According to r²SCAN, GdRh3C (space group Pm-3m) has an occupation n_5d per Gd atom of 2.0, a normalized first moment of the occupied Gd 5d projected density of states about EF of -3.30 eV, an occupation n_4f per Gd atom of 7.1, a normalized first moment of the occupied Gd 4f projected density of states about EF of -4.89 eV, an occupation n_4d per Rh atom of 8.1 and a normalized first moment of the occupied Rh 4d projected density of states about EF of -2.92 eV.
According to r²SCAN, In₂Pd₃Pt₄ (space group C2/m, No. 12) has an occupation n_4d per Pd atom of 9.3, a normalized first moment of the occupied Pd 4d projected density of states about EF of -2.69 eV, an occupation n_5d per Pt atom of 9.0, a normalized first moment of the occupied Pt 5d projected density of states about EF of -2.99 eV, an occupation n_5s per In atom of 1.1 and a normalized first moment of the occupied In 5s projected density of states about EF of -6.77 eV.